At the rVV10 level, a sheet of TaTe2 in P-6m2 (2 layers) shows a vacuum work function of 5.1 eV.
According to WC, a (110) film of MgYPdAu (about 12 Å thick, with Ag for the outermost Au) has a vacuum work function of 3.0 eV.
At the LDA level, the (110) surface of Nb4WMo5 in P4/mmm (4.5 Å film) shows a vacuum work function of 4.4 eV.
According to optB88-vdW, the CaIrGa4(001) surface in Pmma (13.8 Å film) has a vacuum work function of 3.4 eV.
At the HSE06 level, the MgLaIr2Ge2(10-10) surface in P-3m1 (11.2 Å film) shows a vacuum work function of 4.6 eV.
At the PBEsol level, the Ni2CuAl(100) surface in I-4m2 (7.1 Å film) shows a vacuum work function of 4.7 eV.
At the PBEsol level, the (100) surface of DyNi2Si2 in I4/mmm (3.9 Å film) shows a vacuum work function of 4.2 eV.
According to r²SCAN, the Ti2Fe(110) surface in I4/mmm (8.3 Å film) has a vacuum work function of 4.1 eV.